First-principles data

At the r2SCAN level, trigonal BaCaCu$_2$Si$_2$ [P$\bar{3}$m1, trigonal] shows an atomic volume of 22.5 Å³/atom.